## Ba1 Mn3 Se4 in #215
r2SCAN results
average volume per atom: 29.6 Å³ per atom

## N5 Ta1 Y2 Zn2 in #8
r2SCAN results
average volume per atom: 13.4 Å³ per atom

## Al2 Mo1 Ti5 in #115
PBEsol results
G: 37 GPa
tensile modulus: 102 GPa

## Ag3 Lu1 Sb2 in #129, treated as non-magnetic
r²SCAN+rVV10 results
average volume per atom: 21.2 Å³ per atom